First-principles data

With SevenNet-0 (machine-learned potential), we obtain for Hf2CN (P4/mmm) a polycrystalline shear modulus in the Voigt-Reuss-Hill approximation of 129.8 GPa, a Young's modulus (Voigt–Reuss–Hill average) of 333.0 GPa, an elastic constant C11 of 413.4 GPa, an elastic constant C12 of 207.5 GPa, an elastic constant C13 of 137.6 GPa and an elastic constant C33 of 510.2 GPa.

Calculations on Sc2GeSnO7 (Cm) with vdW-DF-cx yield an electron effective mass m* of 0.50 m0.

With PW91, we obtain for fcc Pd an electronic density of states near the Fermi level (within about 0.2 eV) of 2.095 states/eV per atom and an average Fermi velocity of 2.970 10⁵ m/s.

With GGA-PBE, we obtain for Na4TeO5 (P-1) a longest Na bond length in the first coordination shell of 2.701 Å.

With GGA-PBE, we obtain for CrNbCN (R3m) (remark: doubtful: it includes the strain energy of another functional's geometry) an enthalpy of formation of -0.54 eV/atom.

Calculations on TaNbRu2 (P4/mmm) (-3% biaxial strain in the (100) plane) with GGA-PBEsol yield an electronic density of states near the Fermi level (within about 0.2 eV) of 1.048 states/eV per atom and an average in-plane stress (tensile positive) of -10.24 GPa.

With SevenNet-l3i5+D3(BJ) (machine-learned potential), we obtain for Na3LiS4 (P-3m1) (-1.2% biaxial strain in the (0001) plane) a cell volume per atom of 19.1 Å^3/atom.

With AM05, we obtain for BaSrRu2O6 (Imm2) (+3% uniaxial strain along [010]) a total magnetic moment per atom of 0.20 μB per atom.

Calculations on Ag3PS4 (Pmn21) (+3.6% biaxial strain in the (001) plane, other dimensions held) with r²SCAN yield a hole effective mass mh* harmonically averaged over directions of 0.951 m0, a strain energy per atom of 19.04 meV/atom and an average in-plane stress (tensile positive) of 3.701 GPa.

Experimentally, Fe (Im-3m) has a longitudinal speed of sound of 5960 m/s, or 5.96 km/s. Experimentally, Fe (bcc, Im-3m) has a transverse speed of sound of 3226 m/s (polycrystal). Experimentally, Fe (α, Im-3m) has a Debye temperature of 470 K (bulk). With SevenNet-l3i5 (machine-learned potential), we obtain for Fe (Fm-3m) a polycrystalline P-wave velocity of 4.971 km/s, a transverse sound velocity vt of the polycrystalline aggregate of 2.813 km/s and a Debye temperature derived from elastic moduli of 423.3 K.

Calculations on Ni4PdCuSn2 (R-3m) with revPBE yield an enthalpy of formation of -0.14 eV/atom.

Calculations on Mo (P6/mmm) with GGA-PBE yield an electronic density of states near the Fermi level (within about 0.2 eV) of 1.357 states/eV per atom and an average Fermi velocity of 4.014 10⁵ m/s.

Calculations on GeFe2O4 (Fd-3m) (spins ferromagnetic) with GGA-PBE yield a total magnetic moment per atom of 1.14 μB per atom.

Calculations on a nanosheet of AlBN2 with GGA-PBEsol yield a lattice parameter a of 2.761 Å, a unit cell dimension b of 4.982 Å, a mean nearest-neighbour (NN) spacing of 1.535 Å and an out-of-plane distance between the outermost atoms of 0.000 Å.

Calculations on Li2H2SbCl (Pm) with GGA-PBE yield a d_avg (Sb site to first-shell neighbours) of 1.729 Å.

Calculations on CdZnS2 (R3m) (-2.4% uniaxial strain along [0001]) with PET-OMat-S (machine-learned potential) yield a strain energy per atom of 3.846 meV/atom and a tension-positive uniaxial stress of -2.170 GPa.